Simulation summary

formula & space group & system & method & remark & result \\
\hline
diamond-cubic Ge & Fd-3m & S_Ge–In_Ge, in its lowest form at each charge & r²SCAN & - & lowest principal value of the elastic dipole (positive if it expands the crystal) (charge 0) 2.3 eV; middle principal value of the elastic dipole (positive if it expands the crystal) (charge 0) 8.9 eV; highest principal value of the elastic dipole (positive if it expands the crystal) (charge 0) 8.9 eV \\
polar orthorhombic (Pca21) ZrO2 with Ho on 6.25% of the cation sites and compensating vacancies on 1.56% of the O sites & - & stress-free, one quasi-random Zr30Ho2O63 cell & HSE06 on r2SCAN+rVV10 geometries & not checked against measurements; 4f levels left out & calculated band gap (counting any defect levels) 4.82 eV \\